Computed values

Within r²SCAN, a (100) slab of ordered AlSe0.5S0.5 in Pmn2_1 (9.4 Å film) is found to have an ionization potential of 5.4 eV.